First-principles data

Calculations on TaNbAsP in Imm2 (+3% uniaxial strain along [100]) with DFT (PBEsol) yield a ΔE vs. the undeformed cell of 10.53 meV per atom and a uniaxial stress σ (positive in tension) of 6.940 GPa.